Computed values

Within DFT (LDA), a freestanding sheet of S<sub>3</sub>Sn<sub>2</sub>Te is found to have a computed largest E<sub>g</sub> near the Fermi energy of 0.540 eV and a computed energy gap between occupied and unoccupied states of 0.540 eV.